Calculated properties

* rhombohedral Ti₅CN₄ [R3̄m, #166]: DFT-PBEsol E_f -1.77 eV/atom
* orthorhombic Au₂CuAlTe₄ [Aem2, #39]: DFT-PBEsol electronic density of states near the Fermi level (within about 0.4 eV) 0.522 states/eV per atom, energy difference ΔE with respect to the I4̄2m ordered configuration 5.394 meV/atom
* trigonal ordered ZrS₁.₅Se₀.₂₅Te₀.₂₅ [P3m1, #156], in the Pt₄S₆SeTe lattice: MS-B86bl electronic density of states near the Fermi level (within about 0.4 eV) 0.229 states/eV per atom
* monoclinic PtTeSe₄ [C2/m, #12]: rVV10 (remark: without LO-TO splitting) ω_max(Γ) 201 cm⁻¹
* cubic K₃SeO₄F [P4̄3m, #215]: hybrid DFT (HSE06) calculated min. direct gap 6.222 eV
* orthorhombic ZrNb₃Si₂ [Fmm2, #42]: MACE-MPA-0 (machine-learned potential) (remark: without LO-TO splitting) ω_max(Γ) 310 cm⁻¹
* Ti3SbO2 [P-3m1], at 3 GPa: hybrid DFT (HSE06) electronic density of states near the Fermi level (within about 0.2 eV) 0.536 states/eV per atom
* monoclinic ordered MgSnTe₀.₂₅S₀.₂₅Se₁.₅ [Cm, #8]: DFT-PBEsol volumetric mass density 4.604 g/cm^3, mean NN distance 2.658 Å, unit cell dimension a 29.37 Å, b 4.208 Å, lattice parameter c 7.251 Å, conventional unit cell angle β 104.0 deg
* Ba2BiSbO6 [Cm]: DFT (r2SCAN) unit cell dimension a 10.39 Å, b 6.023 Å, lattice parameter c 10.73 Å, volumetric mass density 7.329 g/cm^3, mean NN distance 2.180 Å, conventional unit cell angle β 108.8 deg
* cubic Cu₂FeAl [Fm3̄m, #225]: AM05 (remark: not the ground state) magnetic moment 0.64 μ_B/atom
* triclinic C₃₈H₅₂N₂S₂ [P1̄, #2]: r²SCAN+D4 (remark: doubtful: it includes the strain energy of another functional's geometry) E_f -0.13 eV/atom
* 4H-SnS₂ [P6₃mc, #186]: DD-r²SCANH strong-absorption onset (α = 10 μm⁻¹) 3.473 eV, reflectivity at 589 nm 20.99 %, n(589 nm) 2.691, extinction coefficient k at 589 nm 0.000, n(193 nm) 3.246, extinction coefficient k at 193 nm 1.665; vs observed: SnS2 (P-3m1): refractive index 2.85 (at 589 nm, middle principal value)